DFT results

V6Cr7 (space group No. 166), vanadium-site Zr (Zr_V) (15-fold site), sublattice concentration 1/24 by SevenNet-0 (machine-learned potential) -> substitution energy 0.58 eV
MgAl2Se4, Al-site In (In_Al) in a sheet, sublattice concentration 1/8 by SevenNet-0+D3(BJ) (machine-learned potential) -> substitution energy 0.85 eV
rock-salt ZrN (space group Fm-3m), Ta substituting for Zr, 1 in 27 by r2SCAN -> substitution energy 1.98 eV
La4Ti3O12 (space group No. 148), Ti-site Mo (Mo_Ti) (site 2 of 2), sublattice concentration 1/6 by PBEsol -> substitution energy 4.41 eV
In3PAsSb (space group No. 115), In-site Mg (Mg_In) (next to 2 As and 2 P), sublattice concentration 1/12 by LDA -> substitution energy -0.03 eV
NaZr2AsTe2 (space group No. 166), Zr-site Hf (Hf_Zr), sublattice concentration 1/8 by r2SCAN+SOC -> substitution energy 0.43 eV
ordered In0.5Ga0.5P0.375As0.625 (space group No. 156), Ga-site Be (Be_Ga) (site 3 of 4), sublattice concentration 1/12 by r2SCAN+SOC -> substitution energy 0.78 eV
Ca2TaIr4Ga3 (space group No. 21), Ga-site Si (Si_Ga) (4-fold site), sublattice concentration 1/9 by r2SCAN -> substitution energy -0.55 eV
NiCr2TiO6 (space group No. 146), Ti-site Zr (Zr_Ti), sublattice concentration 1/4 by HSE06 -> substitution energy -0.37 eV
La2PbSnO6 (space group No. 146), O-site Cl (Cl_O) (3-fold site), sublattice concentration 1/24 by optB86b-vdW (remark: doubtful: it includes the strain energy of another functional's geometry) -> substitution energy 2.86 eV
Y2Sc3In3N8 (space group C2/m), P substituting for N (site 3 of 5), 1 in 16 by r2SCAN+D3(BJ) -> substitution energy 2.69 eV
NbTi2Si3C6 (space group P3m1), In substituting for Ti (site 1 of 2), 1 in 6 by r2SCAN -> substitution energy 2.28 eV
Ga5AlAs2Sb4 (space group No. 6), Al-site Sn (Sn_Al), sublattice concentration 1/4 by PET-OMat-S (machine-learned potential) -> substitution energy 0.72 eV
Rh2NiInB (space group P2/m), Se substituting for B, 1 in 6 by r2SCAN -> substitution energy 2.58 eV
Hf2Ti2CN3 (space group No. 123), C-site S (S_C), sublattice concentration 1/4 by LDA (remark: doubtful: it includes the strain energy of another functional's geometry) -> substitution energy 0.01 eV
Ag2CuAsO4 (space group No. 1), O-site H (H_O) (site 3 of 4), sublattice concentration 1/16 by PBEsol -> substitution energy 1.69 eV